Computed values

DFT-r2SCAN run on Al2 B28 Zn1 (space group P1) finished: avg. Bader vol. (Zn) = 11.2 Å3, avg. Bader vol. (Al) = 4.1 Å3, avg. Bader vol. (B) = 8.0 Å3
DFT-r2SCAN run on Al2GeO4(OH)2 (space group C2/c) finished: hole effective mass along b = 8.9 m0, hole eff. mass (19° from a) = 9.3 m0, hole effective mass at 19° from the c* axis = 14 m0
DFT-HSE06 run on Cl6 Li2 Mn1 Zn1 (space group R3) finished: calculated smallest direct band-gap energy Eg,dir = 4.97 eV
DFT-r2SCAN run on Hf1 Ru1 Si2 (space group Immm) finished: ε2^inter(3 eV) = 14, ε2^inter(5 eV) = 12
r²SCAN+rVV10 run on S2 Sn1 (space group P63/mmc) finished: average electron effective mass = 0.48 m0
DFT-HSE06 run on Cs1 Lu1 Mg1 Se3 (space group Cmcm) finished: calculated bandgap = 3.35 eV
DFT-r2SCAN run on NbCuZnGa (space group Pmmm) finished: Ga 4s electron count per atom (filled states) = 1.2, Ga 4s-band center vs. EF (occupied states) = -6.84 eV, Ga 4p electron count per atom (filled states) = 2.6, Ga 4p-band center vs. EF (occupied states) = -3.33 eV
r²SCAN+U run on GaV2O6 (space group Cm) finished: rate of change of the band gap with pressure = -30.0 meV/GPa, calculated hydrostatic deformation potential of the gap (dE_g/dlnV) = 1.89 eV, calculated derivative of the smallest direct gap with respect to ln V = 1.50 eV, log-log slope of magnetic moment versus volume = 0.00, bulk modulus under hydrostatic loading = 63.0 GPa